First-principles data

F on S's site in free-standing monolayer MoS2 (2H) under 4% biaxial tension by r2SCAN+rVV10 -> ground-state charge for electron chemical potential at midgap 0.00 e
vanadium-for-tin substitution in an isolated 1T-phase SnS2 monolayer by rev-vdW-DF2 -> ground-state charge for electron chemical potential at midgap 0.00 e
Zn on S's site in free-standing monolayer 2H-WS2 by r2SCAN+rVV10 -> ground-state charge for electron chemical potential at midgap 0.00 e
Nb on W's site beside F on Se's site in free-standing monolayer 2H-WSe2 by dielectric-dependent range-separated hybrid r2SCAN -> ground-state charge for electron chemical potential at midgap 0.00 e, most positive stable charge state 0.00 e, lowest stable charge state -1 e
Ag on N's site in free-standing monolayer h-BN by dielectric-dependent range-separated hybrid r2SCAN -> ground-state charge for electron chemical potential at midgap 0.00 e, most positive stable charge state 2 e, lowest stable charge state -1 e
Fe-for-Te substitution in a freestanding 2H-phase MoTe2 monolayer by hybrid DFT (HSE06) -> ground-state charge for electron chemical potential at midgap 0.00 e, most positive stable charge state 1 e, lowest stable charge state -1 e
Hf-for-Se substitution in a freestanding 2H-phase MoSe2 monolayer by dielectric-dependent range-separated hybrid r2SCAN -> ground-state charge for electron chemical potential at midgap 0.00 e, most positive stable charge state 1 e, lowest stable charge state 0.00 e